Simulation summary

## AgAlHg2Se4 (space group I-42m, no. 121)
r2SCAN with spin–orbit coupling results
remark: The undoped crystal's own electrons and holes change the coefficient by 10 μV/K or more up to 10¹⁹ per cm³ at 600 K and up to 10²⁰ at 900 K, and the second set's often at heavier doping and lower temperature too. Those values, of which some even have their sign reversed, hang on the gap, and on giving electrons and holes the same relaxation time. r2SCAN usually makes a gap too narrow. HSE06 gives these bands a gap of 0.93 eV
ni at 300 K: 2e+15 per cm³
ni at 600 K: 3.8e+17 per cm³
ni at 900 K: 2.9e+18 per cm³

## CuC2NH2Br (space group P-1, no. 2)
r2SCAN with spin–orbit coupling results
remark: The undoped crystal's own electrons and holes change the coefficient by 10 μV/K or more up to 10¹⁹ per cm³ at 900 K, and the second set's often at heavier doping and lower temperature too. Those values hang on the gap, and on giving electrons and holes the same relaxation time. r2SCAN usually makes a gap too narrow. HSE06 gives these bands a gap of 2.04 eV
ni at 600 K: 5.3e+16 per cm³
ni at 900 K: 2.5e+18 per cm³

## Ag3S2Se2V (space group Cmm2, no. 35)
r2SCAN with spin–orbit coupling results
remark: The undoped crystal's own electrons and holes change the coefficient by 10 μV/K or more up to 10¹⁸ per cm³ at 600 K and up to 10¹⁹ at 900 K, and the second set's often at heavier doping and lower temperature too. Those values hang on the gap, and on giving electrons and holes the same relaxation time. r2SCAN usually makes a gap too narrow. HSE06 gives these bands a gap of 1.57 eV
ni at 600 K: 2.7e+17 per cm³
ni at 900 K: 6.6e+18 per cm³

## perovskite H3LiNi
HSE06 with spin–orbit coupling results
ni at 300 K: 1e+22 per cm³
ni at 600 K: 1e+22 per cm³
ni at 900 K: 1e+22 per cm³

## AlCoRuTi (space group F-43m, no. 216)
HSE06 with spin–orbit coupling results
ni at 600 K: 8.1e+16 per cm³
ni at 900 K: 2.1e+18 per cm³

## BiMgO3 (space group R3, no. 146)
r2SCAN with spin–orbit coupling results
remark: The undoped crystal's own electrons and holes change the coefficient by 10 μV/K or more up to 10¹⁸ per cm³ at 900 K, and the second set's often at heavier doping and lower temperature too. Those values hang on the gap, and on giving electrons and holes the same relaxation time. r2SCAN usually makes a gap too narrow. HSE06 gives these bands a gap of 1.97 eV
ni at 900 K: 2.1e+17 per cm³

## AlCu2GaTe4 (space group I-42m, no. 121)
r2SCAN with spin–orbit coupling results
remark: The undoped crystal's own electrons and holes change the coefficient by 10 μV/K or more up to 10¹⁸ per cm³ at 600 K and up to 10¹⁹ at 900 K, and the second set's often at heavier doping and lower temperature too. Those values, of which some even have their sign reversed, hang on the gap, and on giving electrons and holes the same relaxation time. r2SCAN usually makes a gap too narrow. HSE06 gives these bands a gap of 0.88 eV
ni at 300 K: 4.2e+15 per cm³
ni at 600 K: 5.8e+17 per cm³
ni at 900 K: 4.3e+18 per cm³

## AlNbRu2 (space group Fm-3m, no. 225)
HSE06 with spin–orbit coupling results
ni at 300 K: 2e+17 per cm³
ni at 600 K: 4.2e+18 per cm³
ni at 900 K: 1.6e+19 per cm³

## CsCuO (space group Cmcm, no. 63)
r2SCAN with spin–orbit coupling results
remark: The undoped crystal's own electrons and holes change the coefficient by 10 μV/K or more up to 10¹⁸ per cm³ at 900 K, and the second set's often at heavier doping and lower temperature too. Those values hang on the gap, and on giving electrons and holes the same relaxation time. r2SCAN usually makes a gap too narrow. HSE06 gives these bands a gap of 2.20 eV
ni at 600 K: 1.1e+15 per cm³
ni at 900 K: 1.2e+17 per cm³

## molybdenite (MoS2) (space group P63/mmc, no. 194)
HSE06 with spin–orbit coupling results
ni at 900 K: 2e+16 per cm³

## As3Ba2Cd2 (space group C2/m, no. 12)
r2SCAN with spin–orbit coupling results
remark: The undoped crystal's own electrons and holes change the coefficient by 10 μV/K or more up to 10¹⁹ per cm³ at 600 K and up to 10¹⁹ at 900 K, and the second set's often at heavier doping and lower temperature too. Those values, of which some even have their sign reversed, hang on the gap, and on giving electrons and holes the same relaxation time. r2SCAN usually makes a gap too narrow. HSE06 gives these bands a gap of 0.65 eV
ni at 300 K: 1.9e+16 per cm³
ni at 600 K: 1.6e+18 per cm³
ni at 900 K: 9.4e+18 per cm³

## Cu2MgSe4Si (space group I-42m, no. 121)
r2SCAN with spin–orbit coupling results
ni at 900 K: 2.7e+16 per cm³

## antiperovskite Sr3SbN (space group Pm-3m)
r2SCAN with spin–orbit coupling results
remark: The undoped crystal's own electrons and holes change the coefficient by 10 μV/K or more up to 10¹⁸ per cm³ at 600 K and up to 10¹⁹ at 900 K, and the second set's often at heavier doping and lower temperature too. Those values, of which some even have their sign reversed, hang on the gap, and on giving electrons and holes the same relaxation time. r2SCAN usually makes a gap too narrow. HSE06 gives these bands a gap of 0.86 eV
ni at 300 K: 5.6e+14 per cm³
ni at 600 K: 2.5e+17 per cm³
ni at 900 K: 2.7e+18 per cm³

## As4CdSi2Zn (space group I-4, no. 82)
HSE06 with spin–orbit coupling results
ni at 900 K: 1.3e+15 per cm³

## pyrite-type O2Pb (space group Pa-3, no. 205)
r2SCAN with spin–orbit coupling results
remark: The undoped crystal's own electrons and holes change the coefficient by 10 μV/K or more up to 10²¹ per cm³ at 300 K, up to 10²¹ at 600 K and up to 10²¹ at 900 K, and the second set's often at heavier doping and lower temperature too. Those values, of which some even have their sign reversed, hang on the overlap, and on giving electrons and holes the same relaxation time. r2SCAN can close a real gap. HSE06 gives these bands no gap
ni at 300 K: 5.4e+19 per cm³
ni at 600 K: 1.2e+20 per cm³
ni at 900 K: 1.9e+20 per cm³

## PrAgSn (space group P63mc)
r2SCAN with spin–orbit coupling results
remark: The undoped crystal's own electrons and holes change the coefficient by 10 μV/K or more up to 10²⁰ per cm³ at 300 K, up to 10²⁰ at 600 K and up to 10²⁰ at 900 K, and the second set's often at heavier doping and lower temperature too. Those values, of which some even have their sign reversed, hang on the overlap, and on giving electrons and holes the same relaxation time. r2SCAN can close a real gap. In the DFT code and without spin-orbit coupling, HSE06 gives these bands no gap
ni at 300 K: 2.5e+20 per cm³
ni at 600 K: 2.8e+20 per cm³
ni at 900 K: 3.5e+20 per cm³